First-principles data

Crystal & Symmetry & System & Theory & Remark & Result \\
\hline
orthorhombic ordered Zr0.25Ti0.75O2 & C222, No. 21 & uniaxial [001] strain of +1% & GGA-PBE & - & strain energy per atom 0.565 meV per atom; uniaxial tensile stress (negative in compression) 1.486 GPa \\
Cd2TeSe & P-4m2 & -1.5% biaxial strain in the (001) plane & GGA-PBE & - & strain energy per atom 2.048 meV per atom; average in-plane stress (tensile positive) -0.636 GPa \\
orthorhombic AgCu5NiPt & Pmm2, No. 25 & uniaxial [001] strain of +1.5% & EAM (force field) & - & strain energy per atom 0.519 meV per atom; uniaxial tensile stress (negative in compression) 0.895 GPa \\
orthorhombic CdO6Zn5 & Pmm2, No. 25 & (001)-plane biaxial strain: +0.8% & PET-OMAD-S (machine-learned potential) & - & strain energy per atom 0.396 meV per atom; average in-plane stress (tensile positive) 0.652 GPa \\
rhombohedral Bi2Se3 & R-3m & +3% biaxial strain in the (0001) plane, other dimensions held & PBE+D3(BJ) & - & strain energy per atom 16.26 meV per atom; average in-plane stress (tensile positive) 2.909 GPa \\
hexagonal CdTe & P6_422, No. 181 & uniaxial [0001] strain of -1% & GGA-PBE & - & strain energy per atom 0.367 meV per atom; uniaxial tensile stress (negative in compression) -0.329 GPa \\
orthorhombic O6Si2Zr & C222, No. 21 & (001)-plane biaxial strain: -2.4% & DFT-LDA & - & strain energy per atom 5.972 meV per atom; average in-plane stress (tensile positive) -2.239 GPa \\
ScSn3Si4 & Pm-3m & +0.75% biaxial strain in the (001) plane & PET-OMat-S (machine-learned potential) & - & strain energy per atom 1.008 meV per atom; average in-plane stress (tensile positive) 0.879 GPa \\
tetragonal AgCuSn & I4/mmm, No. 139 & uniaxial strain ∥ [110]: +2.4%, transverse dimensions constant & PET-OMAD-S (machine-learned potential) & - & strain energy per atom 3.371 meV per atom; uniaxial tensile stress (negative in compression) 2.387 GPa \\
Al2PAs & R3m & +4.5% biaxial strain in the (0001) plane, other dimensions held & DFT-LDA & - & strain energy per atom 48.82 meV per atom; average in-plane stress (tensile positive) 7.461 GPa \\
monoclinic ordered Ge0.25Si0.75O2 & C2/m, No. 12 & (100)-plane biaxial strain: +0.5% & SevenNet-0+D3(BJ) (machine-learned potential) & - & strain energy per atom 0.662 meV per atom; average in-plane stress (tensile positive) 2.560 GPa \\
TaMoS2Se2 & - & sheet, +0.5% biaxial strain in its plane & MACE-MPA-0 (machine-learned potential) & - & strain energy per atom 0.572 meV per atom; average in-plane stress σ_2D (+ tensile, − compressive) 0.555 N/m \\
rhombohedral ordered PbZr0.5Ti0.5O3 & R3m, No. 160 & (0001)-plane biaxial strain: -1% & MACE-MPA-0+D3(BJ) (machine-learned potential) & - & strain energy per atom 2.376 meV per atom; average in-plane stress (tensile positive) -2.803 GPa \\
K2TaNbO6 & R3m & +4.5% biaxial strain in the (0001) plane & GGA-PBE & - & strain energy per atom 38.59 meV per atom; average in-plane stress (tensile positive) 9.580 GPa \\
Co3Ir & Pmm2 & +3% biaxial strain in the (001) plane, other dimensions held & SevenNet-0 (machine-learned potential) & - & strain energy per atom 26.23 meV per atom; average in-plane stress (tensile positive) 11.05 GPa \\
monoclinic Cd5PbS2Se4 & Cm, No. 8 & uniaxial [010] strain of +1.5% & MACE-MPA-0 (machine-learned potential) & - & strain energy per atom 0.647 meV per atom; uniaxial tensile stress (negative in compression) 0.451 GPa \\
orthorhombic Ba2FeO6V & Pmm2, No. 25 & (100)-plane biaxial strain: -1.5% & PET-OMat-S (machine-learned potential) & - & strain energy per atom 3.156 meV per atom; average in-plane stress (tensile positive) -2.622 GPa \\
monoclinic Ni3Sb2Sn2 & Cm, No. 8 & (001) biaxial strain, ε_∥ = +2%, ε_⊥ = 0 & SevenNet-0 (machine-learned potential) & - & strain energy per atom 8.699 meV per atom; average in-plane stress (tensile positive) 3.589 GPa \\
K2NiF4-type Ba2S4Zr & - & (001)-plane biaxial strain: +0.5% & GGA-PBEsol & - & strain energy per atom 0.524 meV per atom; average in-plane stress (tensile positive) 0.658 GPa \\
tetragonal HgS4SnZn & I-4, No. 82 & uniaxial [110] strain of -4.5% & GGA-PBEsol & - & strain energy per atom 6.828 meV per atom; uniaxial tensile stress (negative in compression) -2.022 GPa \\
Nowotny–Juza LiPZn & - & uniaxial strain ∥ [001]: +1%, transverse dimensions constant & GGA-PBEsol & - & strain energy per atom 0.283 meV per atom \\
brownmillerite In2O5Sr2 & Ima2, No. 46 & uniaxial [001] strain of -1% & SevenNet-l3i5 (machine-learned potential) & - & strain energy per atom 0.610 meV per atom; uniaxial tensile stress (negative in compression) -1.204 GPa \\
tetragonal CoCu2Ti & P4mm, No. 99 & (001)-plane biaxial strain: +1% & EAM (force field) & doubtful: it relaxed to a cell whose proportions differ from the given one's by over 8% & strain energy per atom 0.544 meV per atom; average in-plane stress (tensile positive) 0.685 GPa \\
MnP-type NiSi & Pnma, No. 62 & +2.25% [100]/[010] shear strain & PET-OMat-S (machine-learned potential) & - & strain energy per atom 2.258 meV per atom; tangential stress 2.661 GPa \\
β-Si3N4 & P63/m & +0.8% biaxial strain in the (0001) plane & PET-OMAD-S (machine-learned potential) & - & strain energy per atom 2.196 meV per atom; average in-plane stress (tensile positive) 4.162 GPa \\
orthorhombic F8HfNa3 & Cmcm, No. 63 & (010)-plane biaxial strain: -4.5% & PET-OMAD-S (machine-learned potential) & - & strain energy per atom 16.08 meV per atom; average in-plane stress (tensile positive) -4.038 GPa \\
tetragonal CrN & I4/mmm, No. 139 & (100) biaxial strain, ε_∥ = +2.4%, ε_⊥ = 0 & MACE-MPA-0 (machine-learned potential) & - & strain energy per atom 7.561 meV per atom; average in-plane stress (tensile positive) 5.304 GPa \\
NaScF4 & P-6 & +2% biaxial strain in the (11-20) plane, other dimensions held & r²SCAN & - & strain energy per atom 5.155 meV per atom; average in-plane stress (tensile positive) 4.369 GPa \\
orthorhombic C5Hf2NbTa2 & Imm2, No. 44 & +0.75% [100]/[001] shear strain & PET-OMAD-S (machine-learned potential) & - & strain energy per atom 0.488 meV per atom; tangential stress 1.824 GPa \\
zinc-blende FeN & F-43m, No. 216 & uniaxial strain ∥ [110]: +1.6%, transverse dimensions constant & PET-OMat-S (machine-learned potential) & - & strain energy per atom 2.420 meV per atom; uniaxial tensile stress (negative in compression) 5.260 GPa \\
PbSn3O4 & - & sheet, +1.2% uniaxial strain along a shortest lattice vector & PET-OMat-S+D3(BJ) (machine-learned potential) & - & strain energy per atom 0.208 meV per atom; σ_2D (uniaxial, tensile positive) 0.138 N/m \\
rhombohedral ordered SnSi1.5Ge0.5C2 & R3m, No. 160 & (0001) biaxial strain, ε_∥ = +1%, ε_⊥ = 0 & MACE-MPA-0 (machine-learned potential) & - & strain energy per atom 2.601 meV per atom; average in-plane stress (tensile positive) 2.761 GPa \\